Calculated properties

a-InGaZnO$_4$ at a low density of 4.75 g/cm³, Zn atom (bonded to 4 O; to 3 O without the defect; 3.82 Å from the defect) at an O vacancy (charge 0; the missing O was bonded to 3 In; nearest metals In at 1.9 Å, In at 2.1 Å, In at 2.4 Å, Ga at 3.3 Å and Ga at 3.6 Å)
functional: r²SCAN
remark: such values missed their lab check; a learned potential made the glass
⁶⁷Zn quadrupole coupling C_Q (eQV_zz/h): 37.0 MHz
asymmetry η$_Q$ of the quadrupole coupling tensor: 0.53